At the LDA on r2SCAN+rVV10 geometries level, a free-standing (100) film of 6 cation layers cut from polar orthorhombic (Pca21) ZrO2 (polar axis c, 1×2 cell, bare, doped with 1 Hf for Zr per 51 Å² cell, dopants in the second cation layer) (remark: not checked against measurements; the doped film is only metastable) shows a solution energy (taking up monoclinic HfO2 and giving off monoclinic ZrO2) of 0.046 eV per Hf and a change in vacuum-level offset upon doping (face nearer the dopants minus far face) of -0.02 eV.